Computed values

## hexagonal ScZr5Ga3 [#193]
r2SCAN results
abs(CQ) for Ga: 6.29 MHz
highest NQR transition frequency for Ga: 3.34 MHz

## tetragonal HfVGa [#139]
r2SCAN results
abs(CQ) for V: 4.29 MHz
highest NQR transition frequency for V: 0.914 MHz
gallium electric field gradient (Vzz): -2.26 ×10²¹ V/m²
quadrupole asymmetry parameter for gallium: 0.40
abs(CQ) for Ga: 9.34 MHz
highest NQR transition frequency for Ga: 4.79 MHz